First-principles data

## MoP in Fm-3m
PET-MAD-S 1.6 (machine-learned potential) results
enthalpy of formation: 0.0 eV/atom

## C15 LaNi2 in Fd-3m, -3% biaxial strain in the (001) plane
WC results
calculated bandgap energy: 0.0 eV
measured: unstrained LaNi2 (phase not stated): band gap 0 eV (a metal, no gap)